Calculated properties

We ran HSE06 on the beryllium-titanium pair (Be_Si–Ti_Si) in 4H-SiC [P63mc] (4H polytype, charge 0, spin 1, on the hexagonal site of Si and the quasi-cubic site of Si, about Cs symmetry, nucleus: C with 1 Be at 1.79 Å and 3 Si at 1.87 to 1.88 Å, 3.16 Å from the atom with the most spin) and found that its isotropic ¹³C hyperfine coupling a is 5.77 MHz, its axial ¹³C hyperfine coupling b (A∥ = a + 2b) is 2.96 MHz, its net spin on the atom (in its Voronoi cell) is 0.071 electrons, its net s spin on the atom (in its PAW sphere) is 0.003 electrons and its net p spin on the atom (in its PAW sphere) is 0.042 electrons. When the boron-oxygen pair (B_C–O_C) in cubic diamond (C) (charge -2, spin 1/2, about C1 symmetry, nucleus: C with 4 C at 1.53 to 1.55 Å, 2.33 Å from the atom with the most spin, the higher in isotropic coupling's size of 2 such) is calculated with HSE06, the isotropic ¹³C hyperfine coupling a is 47.2 MHz, the axial ¹³C hyperfine coupling b (A∥ = a + 2b) is 3.80 MHz, the net spin on the atom (in its Voronoi cell) is 0.036 electrons, the net s spin on the atom (in its PAW sphere) is 0.007 electrons and the net p spin on the atom (in its PAW sphere) is 0.018 electrons.